Simulation summary

AlHf4N4 (I4/m), at 16 GPa / MACE-MPA-0 (machine-learned potential) (remark: without LO-TO splitting) / highest phonon wavenumber at q = 0 (without LO–TO splitting): 540 cm-1
AgGaTe2 (I-42d), -2.25% uniaxial strain along [110], other dimensions held / HSE06 (remark: without LO-TO splitting) / highest phonon wavenumber at q = 0 (without LO–TO splitting): 210 cm-1
AlBP2 (P3m1), at 6 GPa / r2SCAN (remark: without LO-TO splitting) / highest phonon wavenumber at q = 0 (without LO–TO splitting): 730 cm-1
SrZrPt2Zn2 (P-3m1) / PET-OMAD-S (machine-learned potential) (remark: without LO-TO splitting) / highest phonon wavenumber at q = 0 (without LO–TO splitting): 212 cm-1
SnPb3S4 (C2/m), (001) in-plane biaxial strain of -1.5% / SevenNet-l3i5 (machine-learned potential) (remark: without LO-TO splitting) / highest phonon wavenumber at q = 0 (without LO–TO splitting): 237 cm-1
HgMg3S4 (P-43m) / PET-MAD-S 1.6 (machine-learned potential) (remark: without LO-TO splitting) / highest phonon wavenumber at q = 0 (without LO–TO splitting): 346 cm-1
AlCuPdRh (F-43m) / PBEsol (remark: without LO-TO splitting) / highest phonon wavenumber at q = 0 (without LO–TO splitting): 290 cm-1
Zn3Sc6CdMg2 (Cmmm) / PET-OMat-S (machine-learned potential) (remark: without LO-TO splitting) / highest phonon wavenumber at q = 0 (without LO–TO splitting): 252 cm-1
SnZr4C2Se (P-6m2) / PBEsol (remark: without LO-TO splitting) / highest phonon wavenumber at q = 0 (without LO–TO splitting): 567 cm-1
GaIrRuV (F-43m), pressure: 1.5 GPa / PBEsol (remark: without LO-TO splitting) / highest phonon wavenumber at q = 0 (without LO–TO splitting): 226 cm-1
Pd4SnBi (F-43m), on the lattice of Ag4SnBi / PET-MAD-S 1.6 (machine-learned potential) (remark: without LO-TO splitting) / highest phonon wavenumber at q = 0 (without LO–TO splitting): 194 cm-1
Al2In3AsSb4 (R3m), (0001) plane strained biaxially by -1.5%, remaining dimensions unchanged / BEEF-vdW (remark: without LO-TO splitting) / highest phonon wavenumber at q = 0 (without LO–TO splitting): 341 cm-1